Crystal; Case; Functional; Remark; Result
α-cristobalite SiO2(101) at a hydroxyl coverage of 4.9 nm⁻² (one OH per silanol Si); reaction O-H* + ZrCp(NMe2)3 → O-Zr(NMe2)3* + CpH (first ligand exchange), calculated in a cell of 1.63 square nanometers; rev-vdW-DF2//r²SCAN+rVV10; "r2SCAN+rVV10 missed its lab check on barriers; a barrierless path may exist; a higher saddle may lie on the way; includes a rearrangement after desorption"; overall barrier (largest rise from any state to a later one, desorption included) 0.80 eV
HfO2(001) (monoclinic, aminated, 3.8 bridging NH2 + 3.8 bridging OH per nm²); "C atom (in C5HF6O2; bonded to 3 F and C; one of 2 alike) of reacted hexafluoroacetylacetone (enol) (split into C5HF6O2 (on Hf) and H (on O)), adsorbed at a surface density of 0.95 × 10¹⁴ per cm²"; PBEsol ΔSCF on r²SCAN+rVV10 geometries; "its lab check passed, but had no case like this; the surface is metastable, as it has a lower form; other products may be lower; less sure, as electrons probably drifted into a level that the hole pulls down"; core-level C 1s binding energy (from the vacuum level of the adsorbate-free surface, calibrated to one measured line) 296.55 eV